Simulation summary

Crystal, Case, Method, Wiberg bond order from Ge to hydroxide
[Ge(OH)6]²⁻(aq), "singlet state, octahedral geometry", ωB97M-V/SMD//B3LYP-D4 with no outer waters, 0.54